First-principles data

monoclinic ordered Ba₀.₅Sr₀.₅LiBiTe₃ [Pm] was studied in PBEsol, where its E_f equals -0.90 eV atom⁻¹.
rhombohedral ordered Mo₁.₅W₁.₅Si [R32] was studied in MS2, where its E_f equals -0.14 eV atom⁻¹.
Within LDA, tetragonal Mg-Ag-Cu compound MgAg₂Cu [I4̄m2] (remark: doubtful: it includes the strain energy of another functional's geometry) is found to have an E_f of -0.09 eV atom⁻¹.
Within BEEF-vdW, CaBi2O4 [Fdd2] (remark: doubtful: it includes the strain energy of another functional's geometry) is found to have an E_f of -1.72 eV atom⁻¹.
Within r²SCAN, tetragonal Ba-Pt-Al compound BaPt₂Al₂ [P4/nmm] is found to have an E_f of -0.96 eV atom⁻¹.
tetragonal Al₂AsBP₂ [I4̄m2] was studied in LDA (remark: doubtful: it includes the strain energy of another functional's geometry), where its E_f equals -0.24 eV atom⁻¹.
Within MS1, cubic GaS₄Se₄Ta₄ [F4̄3m] is found to have an E_f of -0.87 eV atom⁻¹.
Within vdW-DF, orthorhombic YAgZrS₄ (yttrium silver zirconium sulfide) [Imma] (remark: doubtful: it includes the strain energy of another functional's geometry) is found to have an E_f of -1.66 eV atom⁻¹.
Within PBEsol, rhombohedral ordered CuCNSe₀.₇₅S₀.₂₅ [R3m] is found to have an E_f of 0.27 eV atom⁻¹.
orthorhombic ordered Cd₀.₂₅Hg₀.₇₅S₀.₇₅Se₀.₂₅ [Amm2] was studied in optB88-vdW (remark: doubtful: it includes the strain energy of another functional's geometry), where its E_f equals -0.44 eV atom⁻¹.
Within BEEF-vdW, monoclinic ordered Sc₂Ni₃Sn₁.₅Ge₀.₅ [Pm] is found to have an E_f of -0.58 eV atom⁻¹.
Within PET-OMAD-S (machine-learned potential), Ba2SrSnTe4 [Amm2] is found to have an E_f of -1.34 eV atom⁻¹.
Al4TeS5 [Imm2] was studied in r²SCAN+D4 (remark: doubtful: it includes the strain energy of another functional's geometry), where its E_f equals -1.16 eV atom⁻¹.
Within PET-OMat-S (machine-learned potential), tetragonal Hf-Ta-Ir compound HfTa₄Ir₅ [P4/mmm] is found to have an E_f of -0.63 eV atom⁻¹.
Within MACE-MPA-0 (machine-learned potential), W5TaMo3 [Imm2] is found to have an E_f of -0.06 eV atom⁻¹.
Within r²SCAN+rVV10, CdAt2 [R-3m] is found to have an E_f of -0.78 eV atom⁻¹.
Within MACE-MPA-0 (machine-learned potential), rhombohedral Zn-Al-Ga compound Zn₃Al₄Ga [R3̄m] is found to have an E_f of 0.02 eV atom⁻¹.
Y2Sc2Ge2N [I4/mmm] was studied in r²SCAN, where its E_f equals -1.36 eV atom⁻¹.
tetragonal Nb-Zn-Mg-In compound Nb₆Zn₂MgIn₃ [I4mm] was studied in PET-OMat-S (machine-learned potential), where its E_f equals 0.01 eV atom⁻¹.
Within LDA, tetragonal SrAuP (strontium gold phosphide) [I4̄m2] (remark: doubtful: it includes the strain energy of another functional's geometry) is found to have an E_f of -0.89 eV atom⁻¹.
Within HSE06, cubic Cs₂LiAlH₆ (cesium lithium aluminum hydride) [Fm3̄m] is found to have an E_f of -0.24 eV atom⁻¹.
orthorhombic GeSiZr₃ [Cmmm] was studied in N12, where its E_f equals -1.06 eV atom⁻¹.
orthorhombic CsPb₂Cl₅ (cesium lead chloride) [Immm] was studied in r²SCAN, where its E_f equals -1.64 eV atom⁻¹.
Within SevenNet-l3i5 (machine-learned potential), InCu3O2 [Cmce] is found to have an E_f of -0.47 eV atom⁻¹.
Within LDA, monoclinic Pd-Cu-Au compound PdCu₂Au₂ [C2/m] (remark: doubtful: it includes the strain energy of another functional's geometry) is found to have an E_f of -0.06 eV atom⁻¹.
rhombohedral Ag₄AsSb₃Se₈ [R3̄m] was studied in PBEsol, where its E_f equals -0.15 eV atom⁻¹.
monoclinic PtS₄Sn₂Te₄Ti [Cm] was studied in HSE06 (remark: doubtful: it includes the strain energy of another functional's geometry), where its E_f equals -0.47 eV atom⁻¹.
orthorhombic ordered Ta₀.₅Nb₁.₅C [Pmn2₁] was studied in SG4 (remark: doubtful: it includes the strain energy of another functional's geometry), where its E_f equals -0.61 eV atom⁻¹.
hexagonal TaMoSi (tantalum molybdenum silicide) [P6̄2m] was studied in PBEsol, where its E_f equals -0.58 eV atom⁻¹.
Within r²SCAN, tetragonal Pt-Cu-Sn compound Pt₄Cu₃Sn [I4/mmm] is found to have an E_f of -0.30 eV atom⁻¹.
Within AM05, monoclinic Al₂Bi₃Cd₃GaTe₃ [Cm] (remark: doubtful: it includes the strain energy of another functional's geometry) is found to have an E_f of -0.15 eV atom⁻¹.
In experiments on As2S3 (orpiment, P21/c), the formation enthalpy is -96.2 kJ/mol (298.15 K). Within RPA@r²SCAN, monoclinic As₂S₃ [C2] (remark: doubtful: it includes the strain energy of another functional's geometry) is found to have an E_f of -0.23 eV atom⁻¹.